Computed values

zinc-blende GaSb (F-43m, cubic), H_i-V_Sb, charge 0, Cs symmetry, local vibrational mode: the 2nd highest of 3, a bend or wag of H across its bond to Ga
functional: HSE06 at r2SCAN's lattice
harmonic vibrational frequency (64-site supercell, single k-point): 471 cm^-1

hydrogen-terminated silicon (100)-(2×1) with one hydrogen atom at each end of every dimer, band of the twist of CH2 bonded to two C (mixed with the twist of CH2 bonded to C and Si; one mode per cell) at the reacting site after the step Si-H* + Si(nPr)Cl3 → Si-Si(nPr)Cl2* + HCl, in-plane cell area of 1.2 nm²
functional: rev-vdW-DF2
remark: not checked against measurements; the product may have lower forms
surface-normal component of the infrared intensity per cell: 0.3 km/mol

V_O near the a-Al2O3/a-SiO2 interface, d = 3.2 Å from interface 2 into a-Al2O3, local coordination 3 × Al
functional: TASK
remark: one site in one model; shallow levels aren't counted; a lower structure may be missing
equilibrium charge state for EF = E_VBM of a-Al2O3: 2 e
q at EF = E_CBM of amorphous Al2O3: -1 e

gas-phase dissociative ionization e⁻ + SbMe2(NiPr2) → SbMe2⁺ + NiPr2 + 2 e⁻
functional: ωB97M-V//ωB97X-D3(BJ)
remark: not checked against measurements
thermochemical threshold Eth(0 K): 9.67 eV

clean Si0.75Ge0.25(001)-2×1 slab, band of the wag of PH2 bonded to Si (one mode per cell) at the reacting site after the step PH3(g) → PH2* + H* (at the two atoms of one dimer (bare Si and bare Si)), in-plane cell area of 2.4 nm²
functional: DFT (PBEsol)
remark: the product may have lower forms
harmonic frequency: 607 cm^-1

β-Si3N4 (0001) surface with NH2 and NH densities of 6.0 and 6.0 nm⁻², respectively, reaction N-H* + CoCp(CO)2 → N-Co(CO)2* + CpH (first ligand exchange), A = 1.50 nm² per surface cell
functional: HSE06-D3(BJ)//r2SCAN+rVV10 with a ωB97M-V cluster correction
remark: not checked against measurements
ΔE_ads before reaction (negative if bound): -0.55 eV
E(separated products) − E(separated reactants): 1.76 eV

the second transition state in the aqueous cleavage of the Si-O bond of Si(OSiH3)(OH)F-OSiH3 (a cluster model of SiO2) by H3PO4 with H3O⁺, 3 further explicit waters, etchant at 1 mol/L, its parts already together, associative path; at this point: H transfer
functional: ωB97M-V/SMD//B3LYP-D4
Si–O(leaving group) Wiberg bond index: 0.49
IAO charge on the central Si atom: 1.92 e
IAO charge q(O) of the leaving atom: -0.92 e

Re on Sn's site in free-standing monolayer 1T-SnS2
functional: HSE06 hybrid DFT
remark: a hybrid suits the metal reservoir poorly; a lower bound, as the guest's own compounds aren't counted; not checked against measurements
formation energy of the neutral defect (Sn-rich, Re from hcp Re): 0.33 eV
formation energy of the neutral defect (S-rich, Re from hcp Re): -1.03 eV

arsenic substituting for Si at the coincidence-matched interface of Si-terminated CoSi2(111) and bcc Ta(110), Si-site substitution (most open site), one solute atom every 1.22 nm², 5:8 lattice match of surface cells, rotated 24.7°, Ta under 0.5% and -1.5% strain
functional: r2SCAN meta-GGA
remark: not checked against measurements; an idealized interface, with no sites tried inside the Ta
impurity segregation energy with respect to a substitutional lattice site in bulk CoSi2 (negative if bound): -0.28 eV

amorphous In-Ga-Zn oxide (In:Ga:Zn = 5:1:6), O atom (neighbours Zn at 1.98 Å (which has 5 O), Zn at 2.03 Å (4 O), In at 2.18 Å (6 O), In at 2.25 Å (6 O)), defect-free, quenched sample 7
functional: LAK ΔSCF on r2SCAN geometries
remark: not checked against measurements; a learned potential made the glass
ΔBE(O 1s) relative to the O mean in the defect-free film: -0.07 eV

TiF4 adsorbed on Al-terminated γ-TiAl(110) precovered with 17.5 Al per nm², 1.37 nm² cell
functional: rev-vdW-DF2
net Bader charge of the adsorbate: -2.10 e
work function change upon adsorption, ΔΦ: -0.05 eV
highest harmonic wavenumber of the adsorbate: 461 cm^-1

In-Ga-Zn oxide (amorphous, 10:1:1 metal atomic ratio), O atom (bonded to 3 In and 1 Zn; 3.73 Å from the defect) at interstitial H (charge +1; as a hydroxyl; nearest metals In at 2.6 Å, In at 2.6 Å, Zn at 2.7 Å, In at 2.8 Å and In at 3.3 Å)
functional: r2SCAN meta-GGA
remark: not checked against measurements; a learned potential made the glass; without the cell's charged background, about 0.2 eV higher per unit of positive charge; with the core hole its sign may differ
initial-state contribution to the O 1s binding energy shift from the average over O atoms in the defect-free film: -0.33 eV
initial-state O 1s core-level binding energy shift relative to the same atom in the defect-free structure: -0.08 eV

OsSi (Pm-3m), free-standing 0.94 nm diameter [111] nanowire, 28 atoms per repeat, as Os14Si14
functional: RPBE on rescaled r2SCAN geometries
remark: not checked against measurements
excess energy with respect to bulk at 0 K: 0.687 eV atom⁻¹
excess energy per unit nominal surface area at 0 K: 2.00 J m⁻²

Ga-Zn-O in the amorphous phase (Ga:Zn at. ratio 5:1), Ga atom (with a share of the trapped electrons; neighbours O at 1.85, 1.90, 1.98 and 2.34 Å; nearest metal Ga at 2.39 Å; 4.15 Å from the defect) at interstitial H (charge -1; as a hydroxyl; nearest metals Ga at 2.4 Å, Zn at 2.5 Å, Zn at 2.5 Å, Ga at 2.6 Å and Ga at 2.7 Å)
functional: r2SCAN meta-GGA
remark: not checked against measurements; a learned potential made the glass; metals trap two of the electrons; includes a lasting rearrangement of the glass; without the cell's charged background, about 0.2 eV higher per unit of positive charge; with the core hole its sign may differ
initial-state contribution to the Ga 1s binding energy shift from the average over Ga atoms in the defect-free film: -0.06 eV
initial-state Ga 1s core-level binding energy shift relative to the same atom in the defect-free structure: -0.19 eV

amorphous In-Zn oxide (In:Zn = 5:1), O atom (bonded to 3 In and 1 Zn; 3.68 Å from the defect) at interstitial H (charge -1; as a hydroxyl; nearest metals In at 2.6 Å, In at 2.8 Å, In at 2.8 Å, In at 2.8 Å and In at 2.8 Å)
functional: r2SCAN meta-GGA
remark: not checked against measurements; a learned potential made the glass; it may ionize in a larger cell; metals trap two of the electrons, and in HSE06 such forms are almost never as stable as charge +1; includes a lasting rearrangement of the glass; without the cell's charged background, about 0.2 eV higher per unit of positive charge; with the core hole its sign may differ
initial-state contribution to the O 1s binding energy shift from the average over O atoms in the defect-free film: -0.01 eV
initial-state O 1s core-level binding energy shift relative to the same atom in the defect-free structure: -0.15 eV

gaseous BH2(NEt2), name: (diethylamino)borane
functional: G0W0@ωB97X-D3(BJ)//ωB97X-D3(BJ)
ionisation energy of occupied level 1, counted from the highest, degenerate levels grouped: 9.6 eV
ionisation energy of occupied level 2, counted from the highest, degenerate levels grouped: 11.6 eV
ionisation energy of occupied level 3, counted from the highest, degenerate levels grouped: 12.3 eV
ionisation energy of occupied level 4, counted from the highest, degenerate levels grouped: 12.6 eV
ionisation energy of occupied level 5, counted from the highest, degenerate levels grouped: 13.4 eV
ionisation energy of occupied level 6, counted from the highest, degenerate levels grouped: 13.5 eV

amorphous Ga2O3 (a-Ga2O3), 13 non-hydroxyl O atoms (those within 4 Å of the defect) at interstitial H (charge +1; as a hydroxyl; nearest metals Ga at 2.5 Å, Ga at 2.5 Å, Ga at 2.8 Å, Ga at 2.9 Å and Ga at 3.2 Å)
functional: r2SCAN meta-GGA
remark: not checked against measurements; a learned potential made the glass; includes a lasting rearrangement of the glass; without the cell's charged background, about 0.2 eV higher per unit of positive charge
mean O 1s binding energy shift in the initial-state approximation, relative to the same atoms without the defect: 0.08 eV

IrCl3* → IrCl2* + Cl* on Si-terminated IrSi(011) (b < a < c) with 19.1 Ir nm⁻² preadsorbed, in-plane cell area 1.57 nm²
functional: harmonic transition-state theory on RPBE//rev-vdW-DF2
remark: the surface itself rearranges; an adsorbed state may be short-lived; it may split as it lands; may be too fast, as any rise to the separated fragments isn't counted
log10 k_fwd (s⁻¹) at 200 °C: 10.4
log10 k_fwd (s⁻¹) at 300 °C: 10.8
log10 k_fwd (s⁻¹) at 400 °C: 11.0

YAl3N4 (Cm, monoclinic), Sr_Y, alloy with an ordered atomic arrangement
functional: r2SCAN meta-GGA
nearest-neighbour Sr–N distance, charge state +1: 2.28 Å
magnitude of the Sr displacement from its lattice site for defect charge +1: 0.41 Å
nearest-neighbour Sr–N distance, charge state 0: 2.25 Å
magnitude of the Sr displacement from its lattice site for defect charge 0: 0.17 Å

the reaction Cu(hfac)(cod)(g) + 1/2 N2H4(g) → Cu(s) + Hhfac(g) + cod(g) + 1/2 NHNH(g), Hhfac: hexafluoroacetylacetone (enol), cod: 1,5-cyclooctadiene, hfac: hexafluoroacetylacetonate
functional: RPBE//rev-vdW-DF2
remark: this method missed its lab check, putting depositions too far uphill
ΔE_rxn (electronic): 0.35 eV
free energy change of the reaction at 200 °C, 1 bar of each gas: -0.57 eV
free energy change of the reaction at 300 °C, 1 bar of each gas: -0.74 eV
free energy change of the reaction at 400 °C, 1 bar of each gas: -0.91 eV

Cu2Al3 (P-3m1, trigonal), free-standing [0001] NW (diameter 1.09 nm), 32-atom Al19Cu13 repeat unit
functional: PBEsol on rescaled r2SCAN geometries
remark: this method missed its lab check on elements' work functions
WF: 4.46 eV

α-cristobalite SiO2(101) with 4.9 single silanols per nm², band of the antisymmetric C-H stretch of CH3 bonded to N (the higher in wavenumber of 2 such; 9 modes per cell) at the reacting site after the step Zn-O-H* + Hf(NMe2)4 → Zn-O-Hf(NMe2)3* + HNMe2 (earlier: ZnMe2 binds at O-H and loses Me as CH4, then H2O replaces the grafted group's Me with OH, releasing CH4), 1.6 nm² cell
functional: r2SCAN+rVV10
remark: such values missed their lab check in r2SCAN+rVV10; the product may have lower forms
ω_harm (intensity-weighted mean): 3029 cm^-1
anharmonic wavenumber ν̃_anh (Morse approximation): 2898 cm^-1
ν̃_harm with H replaced by ²H: 2243 cm^-1

the aqueous equilibrium [Ag(CH2N5)(H2O)] + CH2N5⁻ ⇌ [Ag(CH2N5)2]⁻ + H2O, ligand, in any protonation state: 5-aminotetrazolate
functional: LC-ωPBE-D3(BJ)/SMD//B3LYP-D4 with no outer waters
remark: the same calculation in ωB97M-V/SMD missed its lab check; the method's mean absolute error on like measurements is 10.4 log units
log K for binding at 25 °C: 7.8

gaseous TeH(hmds), name: (bis(trimethylsilyl)amido)hydridotellurium
functional: ωB97M-V//ωB97X-D3(BJ)
energy of the relaxed cation relative to the cation at the neutral geometry: -0.77 eV

In on Al's site near the interface of Al2O3 on As-terminated In0.5Ga0.5As(001), 0.2 Å into the amorphous Al2O3 from interface 1, the upper As-terminated (001) face of In0.5Ga0.5As against Al2O3, at a site bonded to 1 As + 4 O
functional: HISS
remark: one site in one model; includes a wider rearrangement of the stack; not converged with the cell's size; the same calculation in HSE06 missed its lab check
energy of the 0/-1 transition level relative to the valence-band edge of In0.5Ga0.5As: 0.54 eV

gas-phase dissociative electron attachment e⁻ + Pd(OH)(hfac) → Pd(OH)⁻ + hfac, hfac: hexafluoroacetylacetonato
functional: PBE0-D3(BJ)//ωB97X-D3(BJ)
remark: not checked against measurements
thermochemical threshold Eth(0 K): 1.78 eV

single Mn atom inserted into an amorphous SiCN:H network with 39 at.% H, total charge 0, sample mean over the set of cells
functional: DD-PBE0 on r2SCAN geometries
remark: not checked against measurements; the glass is a bond-switching model; a lower path may be missing
activation barrier for moving 10 Å from the ground-state site: 2.87 eV

Pt(111) slab with a p(2×2) array of O adatoms in threefold fcc positions (¼ monolayer), C atom (in C9H9O3Ru; bonded to 2 H, C and Ru; C-C 1.44 Å, C-Ru 2.21 Å) of the adsorbed product of the step Ru(dmbd)(CO)3 → C9H9O3Ru* + H* (Ru(dmbd)(CO)3 dissociates at a C-H bond of one of the diene's methyls; dmbd = 2,3-dimethylbutadiene), coverage 0.94 × 10¹⁴ cm⁻²
functional: r2SCAN+rVV10
remark: the program warned about the relaxation's electronic state; the product may have lower forms
d(C–H): 1.09 Å
height h above the top non-H atom of the adsorbate-free slab: 2.2 Å

Nb(CH3)3Cl2 + N2H4 → Nb(NH2NH)(CH3)2Cl2 + CH4 protolysis transition state in the gas phase, reaction path with spin multiplicity 1
functional: ωB97X-D3(BJ)
imaginary frequency magnitude: 1446 cm^-1
Nb–H bond length (additional bond between the reactants): 2.07 Å
MBO(Nb–H) for the additional bond between reactants 1 and 2: 0.16
net charge of the first reactant fragment from Hirshfeld population analysis: -0.22 e

wurtzite ZnO(10-10) bearing 11.9 F per nm² after fluorination, Ru atom (bonded to 4 O) of intact adsorbed RuO4, coverage 0.75 × 10¹⁴ cm⁻²
functional: r2SCAN+rVV10
remark: the surface is metastable, as it has a lower form
min. Ru-O bond distance: 1.67 Å
longest Ru–O bond length: 1.72 Å
height h above the top non-H atom of the adsorbate-free slab: 0.7 Å

(111)-oriented rock-salt MgO/ZnO superlattice, R-3m phase, 1/1 cation-layer periodicity, no external stress
functional: r2SCAN+rVV10
remark: not checked against measurements
effective co-ordination number of zinc: 6
maximum displacement of zinc atoms from their ideal sites: 0.00 Å
maximum displacement of oxygen atoms from their ideal sites: 0.04 Å

m-ZrO2, Ge_Zr-Ge_Zr, charge +1, spin 1/2, about Ci symmetry, nucleus: Zr with 7 O at 2.01 to 2.31 Å, 2.26 Å from the atom with the most spin, mean of 2 alike
functional: r2SCAN on HSE06 geometries
remark: the isotropic part lacks core polarization; in a test radical the isotropic part was over 25% off the all-electron value
b(⁹¹Zr) (axial hf coupling, A∥ = a + 2b): -0.98 MHz